Calculated properties

trigonal Te in #152, (101̄1) face, 5.3 Å film | HSE06 hybrid DFT | computed energy gap 0.0 eV [measured: bulk Te (hexagonal, P3121): band gap = 0.33 eV]
Cr₃Ga in #223, substitutional germanium on the gallium site, 12.5% Ge | DFT (PBEsol) | cell parameter a 4.535 Å | mean dopant-site bond length (CN = 12) 2.535 Å | ΔV_atom/V_atom 0.102 %
beta-Si3N4 in P63/m, (0001) surface, 4.3 Å film | DFT-LDA | specific surface energy 3.3 J m-2 [measured: Si3N4 (phase not stated): mean surface energy = 1.8 J/m² (clean powder)]
SSe₃Zn₄ in #221 | r2SCAN+rVV10 | atomic volume 18 Å^3/atom
Ga₄S₂SeTe, two-dimensional structure | r2SCAN meta-GGA | mean NN distance 2.400 Å | vertical height h between the lowest and highest atoms 5.311 Å | cell parameter a 7.517 Å | b lattice parameter 7.520 Å | mean nearest-neighbour (NN) distance of selenium for a coordination number of 3 2.466 Å | mean nearest-neighbour (NN) distance of tellurium for a coordination number of 3 2.631 Å
N₂W in #187, (112̄0) face, 4.3 Å film | HSEsol | computed energy gap 0.0 eV
Ge4SSe7 in C2, neutral Ge vacancy (next to 4 Se), 36-atom cell | HSE06@PBE | computed largest Eg near the Fermi energy 2.372 eV | computed occupied-unoccupied gap 2.372 eV
Mg2ZnO3 in Immm, (001) surface, 13.5 Å film | PET-OMat-S (machine-learned potential) | specific surface energy 2.0 J m-2
Ge₂STe in #160, (112̄0) face, 4.0 Å film | HSE06@PBE | computed lowest direct bandgap 1.547 eV
Hg in #191, (112̄0) face, 8.4 Å film | DFT (PBEsol) | computed energy gap 0.0 eV [measured: bulk Hg (solid, R-3m): band gap = 0 eV (a metal, no gap)]
Al₄GaSb₅ in #44, (100) face, 6.5 Å film | r2SCAN meta-GGA | mean NN distance 2.662 Å | film thickness measured between the outermost atomic centers 4.872 Å | shortest interatomic distance 2.642 Å
2H-Ge, (0001) face, 6.7 Å film, hydrogen-capped | rSCAN | E_vac − E_CBM 4.1 eV
Ga₂N₅Sc₃ in #139, (110) face, 8.8 Å film | PET-OMAD-S (machine-learned potential) | specific surface energy 1.1 J m-2
MoS₄Ti in #187 | rev-vdW-DF2 | cell parameter a 3.239 Å | lattice parameter c 12.11 Å
NbSSe₃W in #25, neutral tungsten vacancy (next to 2 S and 4 Se), 24-atom cell | r2SCAN meta-GGA | mean density of states in a window of roughly ±0.4 eV centred on EF 0.428 states/eV per atom
AlAs₂B in #160, (112̄0) face, 5.6 Å film | DFT (PBE) | specific surface energy 0.7 J m-2
In₂SSe in #164 | HSE06@PBE (remark: doubtful: the k-mesh, or the interpolation on it, may be too coarse) | computed energy gap 1.2 eV
AsBiInSbSeTe₅ in #6 | PBE+D3(BJ) | density 6.937 g cm⁻³ | mean NN distance 2.922 Å | cell parameter a 7.225 Å | b lattice parameter 4.205 Å | lattice parameter c 10.02 Å | conventional unit cell angle β 103.4 deg
zincblende CGe in #216 | DFT (PBE) | maximum phonon frequency at Γ (simulation cell) 726.8 cm-1 | enthalpy of mixing ΔH_mix with respect to pure Fd3̄m germanium and Fd3̄m carbon 371.6 meV/atom
SnGe in R-3m, Sb substituting for Sn, 1 in 14 | DFT (PBEsol) | substitution energy E_sub 0.2 eV
spinel LiO₄Ti₂ in #227, substitutional chlorine on the oxygen site, 12.5% Cl | SCAN | mean density of states in a window of roughly ±0.4 eV centred on EF 0.467 states/eV per atom
B1 SSr, (001) face, 14.8 Å film | DFT-LDA | mean NN distance 2.931 Å | film thickness measured between the outermost atomic centers 11.82 Å | shortest interatomic distance 2.904 Å
phenacite-type Ge₃N₄ | DFT (PBEsol) | atomic volume 12 Å^3/atom
SSeZr in #186 | DFT (PBE) (remark: doubtful: it includes the strain energy of another functional's geometry) | formation energy -1.3 eV atom⁻¹
Ga₂LiPd in #225, neutral lithium vacancy, 32-atom cell, from the pure elements | r2SCAN meta-GGA (remark: doubtful: it includes the strain energy of another functional's geometry) | defect formation enthalpy ΔHf 0.5 eV
Al₄MgO₈Zn in #216 | PBE+D3(BJ) | effective mass of electrons 0.37 m0
WMoC in R3m, (11-20) surface, 4.5 Å film | PET-OMat-S (machine-learned potential) | specific surface energy 3.1 J m-2
CdSiCTe in P3m1, Ga substituting for Si, 1 in 9 | DFT (PBEsol) | cell parameter a 3.853 Å | lattice parameter c 6.791 Å | ΔV_atom/V_atom 0.168 %
W2Mo2Se3STe4, sheet | DFT (PBE) | mixing energy relative to isostructural WMoS₂Te₂ and WMoSe₂Te₂ sheets -1.434 meV/atom
AlAs₂Ga in #160, (112̄0) face, 10.0 Å film | HSE06 hybrid DFT | E_vac − E_CBM 4.2 eV
AgF₃Rb in #140 | r2SCAN meta-GGA | mean density of states in a window of roughly ±0.4 eV centred on EF 0.261 states/eV per atom
GeNi₂Si, thin (100)-oriented layer, about 9 Å thick, with V for the outermost Ge | DFT (PBEsol) | mean density of states in a window of roughly ±0.2 eV centred on EF 0.719 states/eV per atom | spin polarisation in the vicinity of the Fermi level 45.80 % | maximum spin magnetic moment on a single atom 1.540 μ_B